First-principles data

- isolated Zn adatom at the B-type step (triangular microfacet) on Ru(0001): RPBE energy at the lower step edge relative to the terrace -0.393 eV
- isolated Sn adatom at the A-type step (square microfacet) of Zn(0001): r2SCAN+rVV10 energy at the lower step edge relative to the terrace -0.976 eV